The (11-20) surface of Cd2HgS2Se (P3m1) (4.3 Å film) was studied in RPBE, where its electron affinity χ equals 3.50 eV.